[GGA-PBEsol] Zr3Sc2Zn (P4/mmm): elastic stiffness constant C33 = 110.0 GPa, elastic stiffness constant C44 = 54.39 GPa, Poisson's ratio (Voigt–Reuss–Hill average) = 0.315, polycrystalline longitudinal sound velocity = 4.811 km s⁻¹, transverse wave speed c_T in a polycrystalline solid = 2.502 km s⁻¹, Debye temperature from elastic constants = 302.1 K
[GGA-PBEsol] Ti₆NbAlC₄ (P-6m2, hexagonal): elastic stiffness constant C33 = 308.2 GPa, elastic stiffness constant C44 = 44.23 GPa, Poisson's ratio (Voigt–Reuss–Hill average) = 0.306, polycrystalline longitudinal sound velocity = 7.428 km s⁻¹, transverse wave speed c_T in a polycrystalline solid = 3.927 km s⁻¹, Debye temperature from elastic constants = 562.5 K